{"formula": "V_O–Cl complex near the o-HfO2(100)/a-SiO2 interface", "case": "at a depth of 0.3 Å in orthorhombic HfO2, measured from interface 1", "xc": "hybrid DFT (HSE06)", "remark": "one site in one model; includes a wider rearrangement of the stack; this method missed its lab check", "trap energy above the o-HfO2 valence band maximum, +1/-1 transition [eV]": 4.40}